DFT results

We ran r2SCAN on Cu1 S7 Si1 Y3 [No. 173] (remark: without LO-TO splitting) and found that its highest optical phonon frequency at Γ is 560 cm⁻¹. When Ca5 N6 Si2 [No. 15] is calculated with r2SCAN, the root-mean-square displacement of Ca along one axis at 298 K is 0.095 angstrom, the root-mean-square displacement of Si along one axis at 298 K is 0.066 angstrom and the root-mean-square displacement of N along one axis at 298 K is 0.084 angstrom. When F7 Th1 Tl3 [No. 63] is calculated with r2SCAN (remark: without LO-TO splitting), the highest optical phonon frequency at Γ is 473 cm⁻¹. We ran r2SCAN+rVV10 and r2SCAN on Au1 In5 Te8 [No. 5] and found that its Fröhlich polaron constant α of conduction electrons is 0.227, its electron polaron binding energy is 3.9 meV, its electron polaron effective mass is 0.12 m₀, its Fröhlich polaron coupling constant for holes is 0.374, its polaronic binding energy of a hole is 6.4 meV and its average longitudinal optical (LO) phonon energy is 17 meV. When Ge1 O4 Pd1 [No. 12] (evaluated at temperature T = 600 K) is calculated with r2SCAN+rVV10, the median vg of heat-carrying phonons along the κ_max direction is 4.0 km s⁻¹ and the median relaxation time of heat-carrying phonons along the highest-κ direction is 7.9 ps. When ordered Sn0.75Ge0.25 [No. 115] is calculated with PBEsol+SOC, the temperature coefficient of resistance (TCR) at 300 K is 0.36 % per K, the 77 K resistivity is 4.2 μΩ·cm, the lowest 8 nm nanowire resistivity among the three axes at 300 K is 140 μΩ·cm, the current-weighted electron mean free path at 300 K is 72 nm, the Drude momentum relaxation time at 300 K is 95 fs and the electronic part of the thermal conductivity at 300 K derived from the electrical resistivity via the W–F law is 32 W/(m·K). We ran r2SCAN on N5 Nb1 Sr2 W1 [No. 36] and found that its average on-site force constant of Sr is 113 N/m, its average on-site force constant of Nb is 422 N/m, its average on-site force constant of W is 779 N/m and its average on-site force constant of N is 247 N/m. When Mg1 Nb3 O8 [No. 8] is calculated with r2SCAN (remark: has imaginary modes; without LO-TO splitting), the highest optical phonon frequency at Γ is 924 cm⁻¹. We ran r2SCAN on yttrium sulfofluoride [No. 166] and found that its average on-site force constant of Y is 159 N/m, its average on-site force constant of S is 112 N/m and its average on-site force constant of F is 108 N/m. When C2 Hf3 N1 [No. 164] is calculated with r2SCAN, the λep is 0.29, the partial λ of the lowest three phonon branches relative to λ_tot is 13 %, the superconducting critical temperature Tc is 0.00 K, the superconducting critical temperature Tc (anisotropic calculation) is 0.00 K, the γ (with electron-phonon mass enhancement) is 2.6 mJ/(K² mol of formula units) and the D(EF) including both spins is 0.15 per eV per atom. We ran r2SCAN on KLi6TaO6 [R-3m] (at 600 K) and found that its lattice thermal conductivity along the a axis is 3.5 W/(m·K), its b-axis lattice thermal conductivity is 3.5 W/(m·K) and its κL,c is 3.7 W/(m·K). We ran r2SCAN on Bi1 Ca2 Na3 O6 [No. 70] and found that its average on-site force constant of Na is 56 N/m, its average on-site force constant of Ca is 156 N/m, its average on-site force constant of Bi is 452 N/m and its average on-site force constant of O is 141 N/m. We ran r2SCAN on Fe1 Se4 V2 [No. 8] (evaluated at temperature T = 600 K) and found that its phonon thermal conductivity is 1.5 W/(m·K), its isotopically pure lattice thermal conductivity is 1.5 W/(m·K), its lattice thermal conductivity κL for 100 nm grains is 1.2 W/(m·K), its thermal diffusivity α (lattice only) is 0.69 mm²/s, its heat capacity at constant volume (Cv) is 2.12 MJ/(m³ K) and its heat-capacity-weighted phonon–phonon linewidth in per cent of frequency is 3.9. We ran r2SCAN+SOC on n-type carriers in Be1 Mg1 S2 [No. 122] and found that its peak τ-scaled power factor σS²/τ at 300 K is 3.6 ×10¹⁰ W/(m K² s), its peak τ-scaled power factor σS²/τ at 600 K is 14 ×10¹⁰ W/(m K² s) and its peak τ-scaled power factor σS²/τ at 900 K is 30 ×10¹⁰ W/(m K² s). We ran r2SCAN on Ag3 F7 Ti1 [No. 160] (remark: signs depend on the cell's orientation) and found that its r51 Pockels coefficient is -3.06 pm/V, its r22 Pockels coefficient is 2.46 pm/V, its r33 Pockels coefficient is 1.70 pm/V and its r13 Pockels coefficient is -1.12 pm/V. When Ge1 Lu2 O5 [No. 14] is calculated with r2SCAN, the root-mean-square displacement of Lu along one axis at 0 K is 0.030 angstrom, the root-mean-square displacement of Ge along one axis at 0 K is 0.034 angstrom and the root-mean-square displacement of O along one axis at 0 K is 0.056 angstrom. We ran r2SCAN on BiTa7O19 [P6322] and found that its n (E ⊥ c) is 2.320 and its n (E ∥ c) is 2.366. We ran r2SCAN on silver thioaluminate [No. 156] and found that its largest ωLO among the polar modes is 482 cm⁻¹. We ran r2SCAN on F1 Ga1 O4 S1 [No. 2] and found that its high-frequency dielectric constant ε∞ is 2.62, its ionic contribution to the dielectric constant is 3.99, its refractive index is 1.62, its birefringence is 0.056, its R (below Eg) is 0.056 and its optical polarizability is 6.71 Å³ per formula unit. We ran r2SCAN+SOC on Mo1 O6 Sb2 [No. 2] and found that its S (undoped, τ ∝ 1/DOS, 900 K) is -721 μV/K. We ran r2SCAN on AgCuSc2O4 [P-6m2] (at 300 K) and found that its phonon thermal conductivity is 21 W/(m·K), its isotopically pure lattice thermal conductivity is 21 W/(m·K), its lattice thermal conductivity κL for 100 nm grains is 12 W/(m·K), its thermal diffusivity α (lattice only) is 8.4 mm²/s, its heat capacity at constant volume (Cv) is 2.48 MJ/(m³ K) and its heat-capacity-weighted phonon–phonon linewidth in per cent of frequency is 2.3. We ran r2SCAN on Cs1 In1 O2 [No. 122] (remark: has imaginary modes) and found that its most negative phonon frequency is -21 cm⁻¹ and its maximum phonon wavenumber is 683 cm⁻¹. When electrons in YVO2(SeO3)2 [Aem2] is calculated with r2SCAN+SOC, the absolute Seebeck coefficient S(T = 900 K) at doping level N = 1e+18 cm⁻³ is -763 μV/K, the absolute Seebeck coefficient S(T = 900 K) at doping level N = 1e+19 cm⁻³ is -574 μV/K, the absolute Seebeck coefficient S(T = 900 K) at doping level N = 1e+20 cm⁻³ is -375 μV/K and the absolute Seebeck coefficient S(T = 900 K) at doping level N = 1e+21 cm⁻³ is -169 μV/K. We ran r2SCAN on Al1 B1 O4 Pb1 [No. 62] (evaluated at temperature T = 600 K) and found that its size of cubic forces relative to harmonic forces in per cent for classical thermal motion is 17, its four-phonon scattering as a percentage of all scattering of heat-carrying phonons is 9 and its coherence contribution to lattice thermal conductivity in percent is 24. We ran r2SCAN+SOC on holes in Ga1 O1 P1 Sr1 [No. 186] and found that its peak τ-scaled power factor σS²/τ at 300 K is 10 ×10¹⁰ W/(m K² s), its peak τ-scaled power factor σS²/τ at 600 K is 29 ×10¹⁰ W/(m K² s) and its peak τ-scaled power factor σS²/τ at 900 K is 47 ×10¹⁰ W/(m K² s). We ran HSE06+SOC on electrons in MoS2 [P63/mmc] and found that its absolute Seebeck coefficient S(T = 300 K) at doping level N = 1e+18 cm⁻³ is -583 μV/K, its absolute Seebeck coefficient S(T = 300 K) at doping level N = 1e+19 cm⁻³ is -384 μV/K, its absolute Seebeck coefficient S(T = 300 K) at doping level N = 1e+20 cm⁻³ is -189 μV/K and its absolute Seebeck coefficient S(T = 300 K) at doping level N = 1e+21 cm⁻³ is -59 μV/K. When Al1 Ba3 Sb3 [No. 64] is calculated with r2SCAN+SOC (remark: The undoped crystal's own electrons and holes change the coefficient by 10 μV/K or more up to 10¹⁸ per cm³ at 600 K and up to 10¹⁹ at 900 K, and the second set's often at heavier doping and lower temperature too. Those values hang on the gap, and on giving electrons and holes the same relaxation time. r2SCAN usually makes a gap too narrow. HSE06 gives these bands a gap of 0.80 eV), the Seebeck coefficient α at 300 K without doping is -32 μV/K, the Seebeck coefficient α at 600 K without doping is -54 μV/K and the Seebeck coefficient α at 900 K without doping is -65 μV/K. We ran r2SCAN on ThCr2Si2-type SrCo2Si2 and found that its dω/dP of the highest-frequency phonon is 3.0 cm-1/GPa, its mode gamma of the highest-energy phonon is 0.53, its lowest Grüneisen parameter among modes from 50 cm-1 upward is 0.15 and its bulk modulus B is 70 GPa. We ran r2SCAN and r2SCAN+rVV10 on Ge1 S3 Sr1 [No. 12] and found that its high-frequency dielectric constant ε∞ is 5.08, its ionic contribution to the dielectric constant is 5.97, its refractive index is 2.25, its birefringence is 0.198, its R (below Eg) is 0.149 and its optical polarizability is 16.5 Å³ per formula unit. We ran r2SCAN+rVV10 on Ba1 Mg1 S2 [No. 59] (evaluated at temperature T = 600 K) and found that its median mean free path (MFP) of heat-conducting phonons is 10 nm, its median vg of heat-carrying phonons is 2.5 km s⁻¹ and its median phonon scattering time for heat-carrying modes is 4.0 ps. When Co1 Ga1 Mg1 O4 [No. 91] is calculated with r2SCAN+U, the root-mean-square displacement of magnesium along the c axis at 298 K is 0.065 angstrom, the Mg RMS displacement ⊥ c at 298 K is 0.064 angstrom, the root-mean-square displacement of cobalt along the c axis at 298 K is 0.049 angstrom, the Co RMS displacement ⊥ c at 298 K is 0.049 angstrom, the root-mean-square displacement of gallium along the c axis at 298 K is 0.057 angstrom and the Ga RMS displacement ⊥ c at 298 K is 0.056 angstrom. When Fe1 O6 Pd1 Pt2 [No. 65] is calculated with HSE06, the high-frequency dielectric constant ε∞ is 7.28, the refractive index is 2.70, the birefringence is 0.156, the R (below Eg) is 0.211 and the optical polarizability is 18.1 Å³ per formula unit.